{"formula": "slab model of the orthorhombic Pca21 HfO2 (001) surface (free-standing, 6 cation layers)", "case": "polar axis along c, 2 H2O adsorbed on each surface and 1 H⁺ transferred from the positive to the negative surface per 26 Å² cell", "xc": "r2SCAN+rVV10", "remark": "not checked against measurements; sensitive to the arrangement of H; the k-mesh can miss a band edge", "ionisation potential at the positive polar surface [eV]": 6.03, "ionisation potential at the negatively polarised face [eV]": 5.27, "electron affinity of the positive polar surface [eV]": 1.40, "EA (negative polar face) [eV]": 0.64, "theoretical VBM–CBM gap (counting any surface states) [eV]": 4.63}